crystal  space group  case  method  work function [eV]  experiment
NiAs-type lanthanum monoiodide(11-20) surface  -  8.0 Å thick layer  r2SCAN+rVV10  2.32  -
TiRuNiAl(110) surface  P4mm  6.4 Å thick layer  r²SCAN  4.64  -
CdIn3(0001) surface  P6_3/mmc  5.4 Å thick layer  PBEsol  4.04  -
CoAl5  -  thin film exposing the (001) face, thickness ≈ 13 Å, indexed as {111} in the underlying cubic cell  r²SCAN  4.13  -
Zr2TaC3(10-10) surface  P-3m1  5.6 Å thick layer  PBEsol  3.56  -
LuLa  -  thin film exposing the (11-20) face, ≈11 Å thick, La → Sc substitution at the outermost La sites  optB88-vdW  2.59  -
HfZr  P-6m2  (11-20) surface, 7.9 Å film  PBE  2.58  -
CaBi2(001) surface  Cmcm  11.3 Å thick layer  r2SCAN+D3(BJ)  3.86  -
NiZn  -  thin film exposing the (110) face, ≈8 Å thick, Zn → Mn substitution at the outermost Zn sites  PBE  4.50  -
Au2Ag  -  thin film exposing the (0001) face, around 14 Å thick, {111} surface in the parent cubic setting, substitutional Ni on the outermost Au sites  LDA  4.69  -
MoReSe4  Cm  freestanding sheet, 1L  LDA  4.62  -
Hf2ZrTaSe8  C2/m  sheet, 1 layer  PBE+D3(BJ)  5.00  -
ScNbC2(11-20) surface  R-3m  6.3 Å thick layer  PBEsol  3.40  -
ordered Hf0.5Ti0.5SSe  Pm  freestanding sheet, 1L  LDA  5.65  -
cubic trisodium bismuthide(110) surface  -  16.1 Å thick layer  PBEsol+D3(BJ)  3.36  -
Zr3WRu2Si3(010) surface  Amm2  11.8 Å thick layer  PBE  4.01  -
SrScSi4(100) surface  I-4m2  4.2 Å thick layer  PBEsol  3.65  -
TiGeSi  F222  (110) surface, 8.4 Å film  PBEsol  4.07  -
BaMn2P2  -  (101) film, about 11 Å thick, with As for the outermost P  PBE  3.80  -
WMoGeSi3  Amm2  (010) surface, 6.9 Å film  PBEsol  4.36  -
D023 zirconium trialuminide(100) surface  -  8.0 Å thick layer  PBE  3.95  ZrAl3 (phase not stated): work function = 3.31 eV (1400 K, approximate)
W2Si3Ge  Amm2  (010) surface, 9.1 Å film  PBEsol  4.48  -
HfTaNbC3(010) surface  Imm2  6.7 Å thick layer  PBEsol  3.40  -
MgZrRuGa(110) surface  F-43m  6.8 Å thick layer  PBEsol  4.04  -